First-principles data

Ag1 Ba1 Li1 Se4 V1 [I-4, tetragonal] by MGGAC => DOS near E_F (about ±0.2 eV) 0.189 states/eV per atom, spin polarisation near the Fermi level 99.80 %, largest atomic spin magnetic moment 1.187 Bohr magnetons
B2 Ba1 O6 Sr1 Zn1 [Cm, monoclinic] by r²SCAN => conduction-band effective mass 0.49 m₀
orthorhombic bismuth sulphide, shear strain of +3.6% between the [010] and [100] directions by r2SCAN+D3(BJ) => lowest optical phonon frequency at Γ (imaginary shown as negative) 18.48 cm-1
BaSr2GaO [P4/mmm] by SOGGA => formation energy from the elements -1.21 eV per atom